We ran PBEsol on the (11-20) facet of ZnSiCS (space group R3m) (9.9-Å-thick slab) and found that its IP is 5.0 eV.
When cubic strontium zirconate is calculated with HSE06, the theoretical largest energy gap near the Fermi level is 4.834 eV and the theoretical ε(lowest unoccupied) − ε(highest occupied) is 4.834 eV.
We ran r2SCAN on indium aluminum phosphide (In5AlP6) (space group Pm) and found that its theoretical largest energy gap near the Fermi level is 1.225 eV and its theoretical ε(lowest unoccupied) − ε(highest occupied) is 1.225 eV.
We ran PBE on a 2D sheet of ordered W0.5Mo0.5Te0.5Se1.5 and found that its IP is 5.0 eV.
We ran MACE-MPA-0 (machine-learned potential) on a Si(i)^× center in cobalt nickel silicide (Co2NiSi6) (space group I4/mmm) (45 atoms per supercell, pure elements as reference) and found that its formation enthalpy is 2.8 eV.
When ordered CdTe0.75Se0.25 (space group P-43m) is calculated with MACE-MPA-0 (machine-learned potential), the volume per atom is 35 Å³ per atom.
When a neutral Al-on-In antisite in ScInAlN3 (space group P3m1) (24-atom cell, from the pure elements) is calculated with LDA (remark: doubtful: it includes the strain energy of another functional's geometry), the formation enthalpy is -2.3 eV.
When molybdenum tungsten oxide (Mo2WO9) (space group P-3m1) is calculated with PBEsol, the volume per atom is 14 Å³ per atom.
We ran GLLB-SC on tin platinum selenide (Sn3PtSe8) (space group C2/m) and found that its electron effective mass m* is 0.37 m₀.
When beta-gallium(II) sulfide (space group P63/mmc) is calculated with PBE+D3(BJ), the electron effective mass m* is 0.57 m₀.
When a Vac(Si)^× center (next to 1 Nb and 3 Te) in ScSi2NbTe8 (space group Cm) (36-atom supercell) is calculated with HSE06 (remark: doubtful: the step to a band edge, which was taken from another method's bands, may not hold here), the theoretical ε(lowest unoccupied) − ε(highest occupied) is 0.000 eV.
When a Vac(O)^× center (5-fold site) in lanthanum cuprate (space group Cmce) (28-atom supercell) is calculated with AM05, the DOS within ~0.4 eV of E_F is 0.107 states/eV per atom.
We ran PBE on the (110) facet of intermetallic CuNi (space group P4/mmm) (3.5-Å-thick slab) and found that its DOS within ~0.2 eV of E_F is 1.210 states/eV per atom, its spin polarization P close to the Fermi level is -71.54 % and its maximum local spin moment is 0.751 μ_B.
When potassium silver gold oxide (K2AgAuO4) (space group P-1) is calculated with PBEsol, the Debye temperature from elastic constants is 274.9 K.
We ran PBE on the (010) facet of intermetallic Na6ZnSn2 (space group C2/m) (11.0-Å-thick slab) and found that its γ_surf is 0.3 J m⁻².
We ran PET-OMat-S (machine-learned potential) on a Si(Sb) center in Ir2SbAsS2 (space group P21) (site fraction 1/4) and found that its substitution energy is -0.3 eV.
We ran LAK on a Vac(As)^× center in ordered AlSb0.5As0.5 (space group P-4m2) (32-atom supercell) and found that its maximum local spin moment is 0.053 μ_B.
We ran PBE on a Bi(Cd) center in ordered LiCd0.5Zn0.5P (space group R3m) (14.3% Bi doping) and found that its length of lattice vector a is 4.206 Å, its lattice constant c is 21.13 Å, its avg. dopant–NN distance (10 neighbors) is 3.000 Å and its volumetric strain based on volume per atom is 2.509 %.
We ran HSEsol on potassium palladium hydride (K2PdH4) (space group I4/mmm) and found that its theoretical electronic band gap is 3.9 eV.
We ran r2SCAN on a 2D sheet of HfSSe (space group C2/m) (2 monolayers) and found that its electron affinity is 5.2 eV.
When a slab cut parallel to the (110) plane of intermetallic AuGaAl (≈11-Å-thick layer) is calculated with PBEsol, the vacuum work function is 4.6 eV.
We ran PBE on the (010) facet of titanium iridium silicide (TiIrSi2) (space group P21/m) (6.0-Å-thick slab) and found that its γ_surf is 1.5 J m⁻².
When titanium vanadium oxide (TiVO4) (space group Cmmm) is calculated with PBE, the E_f is -2.6 eV/atom.
We ran r2SCAN on the (100) surface of HfTi2 (space group C2/m) (21.2 Å film) and found that its vacuum work function is 3.4 eV.